- InGa3As4 (indium gallium arsenide) [Pmm2, No. 25], under biaxial strain of +1% in the (010) plane: HSE06 hybrid DFT lowest zone-center optical phonon frequency (negative if imaginary) 60.81 cm^-1
- K2HgSnSSe3 [Cm, No. 8]: DFT (PBEsol) lowest zone-center optical phonon frequency (negative if imaginary) 40.09 cm^-1
- Ba2Bi2O2S3 [C2/m, No. 12]: r2SCAN meta-GGA lowest zone-center optical phonon frequency (negative if imaginary) 37.79 cm^-1, mean electronic dielectric constant ε_∞ 6.802, static refractive index n(0) averaged over directions 2.608
- GeTl2Se2O8 [R-3m, No. 166]: SevenNet-l3i5 (machine-learned potential) lowest zone-center optical phonon frequency (negative if imaginary) -94.72 cm^-1
- lutetium niobate (LuNbO4) [P21/c, No. 14]: r2SCAN meta-GGA lowest zone-center optical phonon frequency (negative if imaginary) -137.1 cm^-1, mean electronic dielectric constant ε_∞ 5.089, static refractive index n(0) averaged over directions 2.256
- In2GeTe4 [C2/m, No. 12]: MACE-MPA-0 (machine-learned potential) lowest zone-center optical phonon frequency (negative if imaginary) 22.46 cm^-1
- Mg2Cd4TeSSe4 [C2/m, No. 12], (001) in-plane biaxial strain of -2.25%, no out-of-plane cell relaxation: DFT (PBEsol) lowest zone-center optical phonon frequency (negative if imaginary) 22.06 cm^-1
- In3AlBi4 intermetallic [R3m, No. 160]: PET-OMAD-S (machine-learned potential) lowest zone-center optical phonon frequency (negative if imaginary) 22.36 cm^-1